Calculated properties

When AgZnGaS$_{3}$ (I$\bar{4}$2d) is calculated with G0W0 with spin-orbit coupling, the computed bandgap is 2.54 eV. When Ag$_{2}$In$_{2}$GeS$_{6}$ (Cc) is calculated with r2SCAN+rVV10, the computed bandgap is 1.29 eV. Measurements on Ag2In2GeS6 (Cc) find a band gap of 1.96 eV (monoclinic). We ran HSE06 on CrI$_{2}$Cl (C2/m) and found that its computed bandgap is 1.81 eV. We ran HSE06 on Cu2ZnSiTe2S2 (C2) and found that its computed bandgap is 1.78 eV.